When the (010) facet of MgInBr3 (Pnma) (7.8 Å thick) is calculated with r²SCAN, the surface formation energy is 0.2 J/m2. When the (110) surface of Sc4ZrAg (P4/mmm) (9.0 Å film) is calculated with r²SCAN, the surface formation energy is 1.2 J/m2. We ran HSE on a Ba(Cs) center in Cs2CaCd2Te4 (P-1) (1-in-8 replacement) and found that its theoretical largest energy gap near the Fermi level is 2.067 eV and its theoretical energy gap between occupied and unoccupied states is 0.000 eV. We ran r²SCAN on a v(Pb)[0] center (site 1 of 4) in Pb7SnS8 (P4/mmm) (32-atom simulation cell, with respect to the elemental phases) (remark: doubtful: a reported test of magnetic order or of stability may not show what is said of it) and found that its formation enthalpy is 2.4 eV. When a v(Sb)[0] center (next to 2 Al and 2 In) in ordered In0.6Al0.4As0.2Sb0.8 (C2) (periodic cell with 30 atoms) is calculated with HSE, the theoretical largest energy gap near the Fermi level is 0.577 eV and the theoretical energy gap between occupied and unoccupied states is 0.000 eV. We ran r²SCAN+rVV10 on a neutral Zn vacancy (site 1 of 5) in Ca2NiZn7 (P-4m2) (30-atom cell) and found that its DOS within ~0.4 eV of EF is 0.421 states/eV per atom. When TaNb3Ru5Co (Cm) is calculated with GAM, the theoretical band gap is 0.0 eV. When V2Co3NiSi6 (R3m) is calculated with HSE, the DOS within ~0.4 eV of EF is 0.273 states/eV per atom. When a neutral Pt vacancy (next to 6 Al, 2 Pt, 2 Ta and 2 Ti) in TiTaPt2Al4 (Pmm2) (32-atom cell) is calculated with vdW-DF, the DOS within ~0.4 eV of EF is 0.671 states/eV per atom. We ran r²SCAN on the (100) facet of Ti4NbGa3 (I4/mmm) (8.7 Å thick) and found that its surface formation energy is 1.9 J/m2. When the (10-10) facet of La3AuAl3Si2 (P-62m) (12.5 Å thick) is calculated with HSE, the DOS within ~0.2 eV of EF is 0.315 states/eV per atom. When the (10-10) surface of MgPdGa (P-62m) (21.3 Å film) is calculated with HSE (remark: doubtful: it includes the strain energy of another functional's geometry), the surface formation energy is 1.1 J/m2.